Computed values

With r²SCAN, we obtain for Sn4RuNi3La2 (P-4m2, #115) a heat of formation of -0.5 eV per atom.